Computed values

compound & space group & theory & bulk modulus (K) [GPa] & G [GPa] & E-modulus [GPa] \\
\hline
BaSr3SiI4 & C2/m & r2SCAN+rVV10 & 17 & 10 & 26 \\
NaNb(BO3)2 & R-3 & r2SCAN & 65 & 43 & 105 \\
Cu3PtTe2I3 & P3m1 & r2SCAN+rVV10 & 33 & 16 & 41 \\
Ni2UO6 & P312 & r2SCAN+rVV10 & 220 & 82 & 219 \\